Simulation summary

otherwise H-covered 4H-SiC(11-20), reaction CH3* → CH2* + H* (decomposition of an adsorbed fragment; the group's H moves to a surface C atom that is bonded to its site) at two bonded surface atoms (Si-CH3 and bare C), 1.07 nm² cell / RPBE//r2SCAN+rVV10 (remark: not checked against measurements) / reaction energy ΔE: 0.11 eV
elementary step SiCl2F2* + * → SiClF2* + Cl* on tetragonal WSi2(112) with Si termination / optB88-vdW//rev-vdW-DF2 (remark: not checked against measurements) / energy change of the surface reaction, each species adsorbed on its own: -1.33 eV
clean molybdenum (110) surface, reaction [C4H10N]* + MoCl5 → Cl* + [C4H10N]MoCl4* at a full inhibitor layer of butylamine (bound by BuNH2 → C4H10N* + ½ H2; 5.9 per nm²), less one molecule per cell,, 1.54 nm² surface unit cell / optB88-vdW//r2SCAN+rVV10 (remark: not checked against measurements) / ΔE, separated reactants → separated products: -0.49 eV
a-SiO2 with OH:Si = 1:6 (Si36O75H6 cell), reaction Si-OH + NH3 → Si-NH2 + H2O of one molecule with one Si-OH bond, attack at Si 4-fold coordinated by O, leaving O linked to 1 H and 1 Si with a 114° bond angle, one 1.62 Å bond chosen for low product energy / r2SCAN+rVV10 (remark: this method missed its lab check on reaction energies; the glass is a bond-switching model) / ΔE_r (free gas + empty glass → reacted glass + free gaseous byproduct, < 0 if favorable): 0.41 eV
clean ruthenium (0001) surface, reaction APTES → C9H22NO3Si* + H* (by C-H scission; APTES = (3-aminopropyl)triethoxysilane), 1.01 nm² surface unit cell / RPBE//r2SCAN+rVV10 (remark: not checked against measurements) / energy of the adsorbed products relative to the separated reactants, with surface annealing: 0.43 eV
reaction Ir(EtCp)(chd)* + O* → Ir(EtCp)* + cyclo[CH(O)CHCH2CH2CHCH]* on Ir(111), chd: 1,3-cyclohexadiene / rev-vdW-DF2 (remark: this method puts whole depositions too far uphill) / energy change of the surface reaction, each species adsorbed on its own: -2.53 eV
bare Ge(100), with buckled dimers (p(2×2)), etch step XeF2(g) → 2 F (each on 1 Ge) + Xe (near the surface, with no covalent bond to it) (XeF2 breaking its Xe-F bond), 1.28 nm² cell / r2SCAN+rVV10 (remark: not checked against measurements) / energy of reaction (infinitely separated reactants to product): -6.14 eV
amorphous SiO2 with 4.1 OH per nm², reaction O-H* + Mo(C6H6)2 → O-Mo(C6H6)(C6H6·H)* at a full inhibitor layer of bis(dimethylamino)dimethylsilane (bound by SiMe2(NMe2)2 + H* → SiC4H12N* + C2H7N; 2.1 per nm²), less one molecule per cell,, 1.45 nm² cell / rev-vdW-DF2//r2SCAN+rVV10 (remark: not checked against measurements; a structure isn't fully relaxed; one patch of a glass that a learned potential made; the reference layer relaxed to a lower form; the slab has a lower form) / reaction energy to the adsorbed products, relative to the separated reactants: -0.28 eV
AlH(CH3)2(ads) → AlH(CH3)(ads) + CH3(ads) on mixed-terminated (Al/Rh) RhAl(110) / RPBE//rev-vdW-DF2 (remark: this method puts whole depositions too far uphill; a bond is so stretched that an adsorbate may be little more than its pieces) / energy change of the surface reaction, each species adsorbed on its own: -0.05 eV
W(110) bearing 3.5 terrace Cl per nm², etch step *WO + *Cl → WOCl(g) (the W is an adatom, and takes Cl from the terrace), surface unit cell of 1.13 nm² / RPBE//r2SCAN+rVV10 (remark: not checked against measurements; the open-shell product is less sure) / reaction energy with the separated products as the final state: 4.23 eV / desorption energy of the product molecule: 5.11 eV / product desorption energy from the most stable adsorption geometry found: 5.27 eV
the reaction Al(N(CH3)2)2* + TiI4* → Al(N(CH3)2)2I* + TiI3* on Al-terminated γ-TiAl(110) / optB88-vdW//rev-vdW-DF2 (remark: this method puts whole depositions too far uphill; an adsorbed state has a lower form, perhaps behind a barrier) / energy change of the surface reaction, each species adsorbed on its own: -1.52 eV
adsorbate-free Ta(110), reaction RuCp2 → Ru(C5H5)* + C5H5* (dissociative adsorption), surface cell area 1.23 nm² / r2SCAN+rVV10 (remark: not checked against measurements) / E_rxn (product vs. separated reactants): -5.09 eV / reaction energy at the most stable site found, from separated reactants to product: -5.26 eV